- ordered W0.25Mo0.75S2 (Imm2, #44), ε_biax = -2% in the (010) plane: GFN1-xTB (tight binding) (remark: doubtful) CBM effective mass 1.08 m₀
- selenium (P3_121, #152): PBE+D3(BJ) CBM effective mass 0.10 m₀
- Cs1 F6 Rb1 Sn1 (P3m1, #156): GLLB-SC CBM effective mass 0.98 m₀
- chalcopyrite AIS, -3% (110) biaxial strain, out-of-plane dimension fixed: r2SCAN+rVV10 CBM effective mass 0.13 m₀
- ordered AlP0.75As0.25 (R3m, #160): RPBE CBM effective mass 0.33 m₀
- calcite-type gallium borate, +2.4% (0001) biaxial strain, out-of-plane dimension fixed: r2SCAN CBM effective mass 0.51 m₀
- spinel CdY2Se4, applied [110]–[001] shear of +1.5%: r2SCAN CBM effective mass 0.20 m₀
- antifluorite potassium selenide: PBEsol+SOC CBM effective mass 0.32 m₀
- ordered Sc0.5In0.5N (P4/mmm, #123): PBE CBM effective mass 0.09 m₀
- O8 Si1 Ti1 Zr2 (Cmmm, #65), uniaxial [100] strain of -2%: PBE (remark: doubtful) CBM effective mass 1.72 m₀
- SnWO5 (Pm), +1.6% biaxial strain in the (001) plane, other dimensions held: r2SCAN (remark: doubtful) CBM effective mass 0.67 m₀
- Hf2 Pt1 S5 Se1, two-dimensional crystal: PBEsol CBM effective mass 1.35 m₀
- Ge2SbS2I3 (Cmcm), at 0.5 GPa: LDA CBM effective mass 0.21 m₀
- antifluorite beryllium carbide, uniaxially strained by -2.25% along [111], zero transverse strain: TPSS CBM effective mass 0.29 m₀
- anatase HfO2 (I41/amd): vdW-DF CBM effective mass 0.63 m₀
- Hg1 Pb1 Te2 (P3m1, #156): r2SCAN+rVV10 CBM effective mass 0.29 m₀
- O6 Sn1 Sr2 Ti1 (P4/mmm, #123): AM05 (remark: doubtful) CBM effective mass 0.64 m₀
- WMoO6 (P21), +3% uniaxial strain along [100], other dimensions held: PBE (remark: doubtful) CBM effective mass 0.38 m₀
- Bi1 O6 Pb2 Ta1 (Amm2, #38): r2SCAN+rVV10 CBM effective mass 0.53 m₀
- As2 Ga5 P2 Sb1 (I-4m2, #119), ε_biax = +1.2% in the (001) plane: PBEsol CBM effective mass 0.04 m₀
- Br3 Cl3 Ge2 Na2 (P-4m2, #115): PBE (remark: doubtful: the gap is so narrow that the bands may be inverted) CBM effective mass 0.07 m₀
- Mg3 S1 Se5 Zn3 (Cm, #8), ε_biax = +2.25% in the (001) plane: LDA CBM effective mass 0.13 m₀
- thallium(I) bromide (F-43m, #216): revPBE CBM effective mass 0.72 m₀; vs observed: TlBr (phase not stated): electron mass = 0.525 m_e (polaron mass, at 5 K or lower, cyclotron resonance)
- Sc3In2N5 (R-3m), at 2 GPa: PBEsol CBM effective mass 0.59 m₀